DFT results

Q: What does a collision-limit estimate on r2SCAN-D4//PBE0-D3(BJ) give for the gas-phase reaction Zr(SMe)4 → Zr(SMe)3 + SMe (remark: not checked against measurements)?
A: The log10 of the upper limit to the high-pressure-limit rate constant (s⁻¹) at 200 °C is -19.8, the log10 of the upper limit to the high-pressure-limit rate constant (s⁻¹) at 300 °C is -13.1 and the log10 of the upper limit to the high-pressure-limit rate constant (s⁻¹) at 400 °C is -8.3.

Q: What does a collision-limit estimate on CCSD(T)//PBE0-D3(BJ) give for the gas-phase reaction AsEt3 → AsEt2 + Et (remark: not checked against measurements)?
A: The log10 of the upper limit to the high-pressure-limit rate constant (s⁻¹) at 200 °C is -8.9, the log10 of the upper limit to the high-pressure-limit rate constant (s⁻¹) at 300 °C is -3.8 and the log10 of the upper limit to the high-pressure-limit rate constant (s⁻¹) at 400 °C is -0.3.

Task: estimate the a collision-limit estimate on PBE0-D3(BJ) result for the gas-phase reaction GaHBr2 → GaHBr + Br (remark: not checked against measurements).
Answer: log10 of the upper limit to the high-pressure-limit rate constant (s⁻¹) at 200 °C -22.7, log10 of the upper limit to the high-pressure-limit rate constant (s⁻¹) at 300 °C -15.8 and log10 of the upper limit to the high-pressure-limit rate constant (s⁻¹) at 400 °C -11.0

Task: estimate the a collision-limit estimate on PBE0-D3(BJ) result for the gas-phase reaction AsBr2 → AsBr + Br (remark: not checked against measurements).
Answer: log10 of the upper limit to the high-pressure-limit rate constant (s⁻¹) at 200 °C -12.9, log10 of the upper limit to the high-pressure-limit rate constant (s⁻¹) at 300 °C -7.9 and log10 of the upper limit to the high-pressure-limit rate constant (s⁻¹) at 400 °C -4.5

Q: What does a collision-limit estimate on PBE0-D3(BJ) give for the gas-phase reaction NbF4I → NbF4 + I (remark: not checked against measurements)?
A: The log10 of the upper limit to the high-pressure-limit rate constant (s⁻¹) at 200 °C is -5.9, the log10 of the upper limit to the high-pressure-limit rate constant (s⁻¹) at 300 °C is -2.0 and the log10 of the upper limit to the high-pressure-limit rate constant (s⁻¹) at 400 °C is 0.8.

Task: estimate the a collision-limit estimate on ωB97M-V//PBE0-D3(BJ) result for the gas-phase reaction W(OEt)6 → W(OEt)5 + OEt (remark: not checked against measurements).
Answer: log10 of the upper limit to the high-pressure-limit rate constant (s⁻¹) at 200 °C -11.8, log10 of the upper limit to the high-pressure-limit rate constant (s⁻¹) at 300 °C -6.0 and log10 of the upper limit to the high-pressure-limit rate constant (s⁻¹) at 400 °C -2.0

Q: What does a collision-limit estimate on ωB97M(2)//PBE0-D3(BJ) give for the gas-phase reaction Mo(iBu)F5 → MoF5 + iBu (remark: not checked against measurements)?
A: The log10 of the upper limit to the high-pressure-limit rate constant (s⁻¹) at 200 °C is 8.3, the log10 of the upper limit to the high-pressure-limit rate constant (s⁻¹) at 300 °C is 10.5 and the log10 of the upper limit to the high-pressure-limit rate constant (s⁻¹) at 400 °C is 12.0.

Q: What does a collision-limit estimate on r2SCAN-D4//PBE0-D3(BJ) give for the gas-phase reaction SeMe(CF3) → SeMe + CF3 (remark: not checked against measurements)?
A: The log10 of the upper limit to the high-pressure-limit rate constant (s⁻¹) at 200 °C is -9.6, the log10 of the upper limit to the high-pressure-limit rate constant (s⁻¹) at 300 °C is -4.7 and the log10 of the upper limit to the high-pressure-limit rate constant (s⁻¹) at 400 °C is -1.3.

Q: What does a collision-limit estimate on r2SCAN-D4//PBE0-D3(BJ) give for the gas-phase reaction PCl2(OiPr) → PCl2 + OiPr (remark: not checked against measurements)?
A: The log10 of the upper limit to the high-pressure-limit rate constant (s⁻¹) at 200 °C is -18.3, the log10 of the upper limit to the high-pressure-limit rate constant (s⁻¹) at 300 °C is -11.7 and the log10 of the upper limit to the high-pressure-limit rate constant (s⁻¹) at 400 °C is -7.0.

Q: What does a collision-limit estimate on ωB97M(2)//PBE0-D3(BJ) give for the gas-phase reaction MgCp2(NH3) → MgCp2 + NH3 (remark: not checked against measurements; at the collision or kT/h limit)?
A: The log10 of the upper limit to the high-pressure-limit rate constant (s⁻¹) at 400 °C is 13.1.

Q: What does a collision-limit estimate on CCSD(T)//PBE0-D3(BJ) give for the gas-phase reaction Si(CF3)(OMe)3 → Si(OMe)3 + CF3 (remark: not checked against measurements)?
A: The log10 of the upper limit to the high-pressure-limit rate constant (s⁻¹) at 200 °C is -23.8, the log10 of the upper limit to the high-pressure-limit rate constant (s⁻¹) at 300 °C is -16.3 and the log10 of the upper limit to the high-pressure-limit rate constant (s⁻¹) at 400 °C is -10.9.

Task: estimate the a collision-limit estimate on CCSD(T)//PBE0-D3(BJ) result for the gas-phase reaction Pb(OH)3 → Pb(OH)2 + OH (remark: not checked against measurements).
Answer: log10 of the upper limit to the high-pressure-limit rate constant (s⁻¹) at 200 °C 7.9, log10 of the upper limit to the high-pressure-limit rate constant (s⁻¹) at 300 °C 9.4 and log10 of the upper limit to the high-pressure-limit rate constant (s⁻¹) at 400 °C 10.5